r²SCAN+rVV10 predicts that ZrI2 (P21/m) has an exfoliation energy of 15.5 meV/Å², an exfoliation energy of 66 meV/atom and a layer ionisation energy of 4.33 eV.

r²SCAN+rVV10 predicts that Ge$_{8}$Se$_{7}$S (P$\bar{1}$, no. 2) has an exfoliation energy of 29.7 meV/Å², an exfoliation energy of 127 meV/atom, a layer ionisation energy of 5.08 eV, a layer electron affinity of 3.38 eV and a layer thickness between outermost nuclei of 2.63 Å.

r²SCAN+rVV10 gives NbIrS$_{4}$ (Pmn2$_{1}$, no. 31) an exfoliation energy of 21.8 meV/Å², an exfoliation energy of 71 meV/atom, a layer ionisation energy of 6.13 eV and a layer electron affinity of 5.57 eV.

r²SCAN+rVV10 gives C$_{12}$H$_{8}$CuN$_{4}$O$_{2}$ (P2$_{1}$, no. 4) an exfoliation energy of 12.1 meV/Å², an exfoliation energy of 16 meV/atom, a layer ionisation energy of 5.20 eV, a layer electron affinity of 3.82 eV and a layer net moment of 1 μB per formula unit.

r²SCAN+rVV10 predicts that SrCaBiI (R$\bar{3}$m, no. 166) has an exfoliation energy of 11.2 meV/Å², an exfoliation energy of 32 meV/atom and a layer ionisation energy of 5.50 eV.

r²SCAN+rVV10 predicts that carbon (Fmmm, no. 69) has an exfoliation energy of 21.8 meV/Å², an exfoliation energy of 57 meV/atom, an exfoliation energy from a better stacking of 22.4 meV/Å², a layer work function of 4.26 eV and a layer thickness between outermost nuclei of 0 Å.

r²SCAN+rVV10 gives AgAuBr$_{2}$ (C2/m, no. 12) an exfoliation energy of 15.3 meV/Å², an exfoliation energy of 67 meV/atom and a layer ionisation energy of 6.32 eV.

r²SCAN+rVV10 predicts that La$_{3}$P$_{2}$ (P$\bar{3}$m1, no. 164) has an exfoliation energy of 73.9 meV/Å², an exfoliation energy of 227 meV/atom, an exfoliation energy from a better stacking of 75.0 meV/Å², a layer states at Fermi level of 0.82 per eV per atom and a layer work function of 3.22 eV.

r²SCAN+rVV10 predicts that Yb(H$_{2}$PO$_{2}$)$_{3}$ (C2/m, no. 12) has an exfoliation energy of 20.1 meV/Å², an exfoliation energy of 42 meV/atom and a layer ionisation energy of 5.96 eV.

r²SCAN+rVV10 predicts that palladium diselenide (P$\bar{3}$m1, no. 164) has an exfoliation energy of 29.9 meV/Å², an exfoliation energy of 121 meV/atom, a layer ionisation energy of 5.70 eV and a layer electron affinity of 4.90 eV.

r²SCAN+rVV10 gives boron nitride (P$\bar{6}$m2, no. 187) an exfoliation energy of 22.1 meV/Å², an exfoliation energy of 60 meV/atom, a layer ionisation energy of 6.04 eV and a layer electron affinity of 0.84 eV.

r²SCAN+rVV10 predicts that HfGe$_{2}$F$_{8}$ (C2/m, no. 12) has an exfoliation energy of 14.4 meV/Å², an exfoliation energy of 44 meV/atom and a layer ionisation energy of 7.32 eV.

r²SCAN+rVV10 gives RbPCl₄ (C2/m) an exfoliation energy of 5.8 meV/Å², an exfoliation energy of 17 meV/atom, an exfoliation energy from a better stacking of 8.6 meV/Å², a layer ionisation energy of 6.24 eV and a layer electron affinity of 2.63 eV.

r²SCAN+rVV10 predicts that C$_{13}$H$_{9}$ClCu$_{2}$N$_{4}$ (P$\bar{1}$, no. 2) has an exfoliation energy of 14.5 meV/Å², an exfoliation energy of 40 meV/atom, a layer step in vacuum level of 0.09 eV and a layer thickness between outermost nuclei of 3.03 Å.

r²SCAN+rVV10 predicts that AgOs$_{2}$O$_{2}$Br$_{6}$ (Cm, no. 8) has an exfoliation energy of 17.7 meV/Å², an exfoliation energy of 65 meV/atom, a layer states at Fermi level of 0.60 per eV per atom, a layer work function of 6.09 eV and a layer thickness between outermost nuclei of 3.53 Å.

r²SCAN+rVV10 predicts that CrP$_{2}$S$_{7}$ (C2, no. 5) has an exfoliation energy of 10.6 meV/Å², an exfoliation energy of 42 meV/atom, an exfoliation energy from a better stacking of 12.7 meV/Å² and a layer states at Fermi level of 0.32 per eV per atom.

r²SCAN+rVV10 predicts that Ba$_{2}$CuSi (R3m, no. 160) has an exfoliation energy of 39.5 meV/Å², an exfoliation energy of 162 meV/atom, a layer states at Fermi level of 0.64 per eV per atom, a layer work function of 3.01 eV and a layer net moment of 0.91 μB per formula unit.